| Compound | Symmetry | Case | Functional | Remark | Shortest Ta–N separation, defect charge +3 [Å] | Shortest Ta–N separation, defect charge +1 [Å] | Shortest Ta–N separation, defect charge 0 [Å] |
|---|---|---|---|---|---|---|---|
| boron nitride (BN) | #216 | tantalum interstitial defect | DFT (r2SCAN) | the guest may have taken a host atom's site | 1.85 | 1.84 | 1.87 |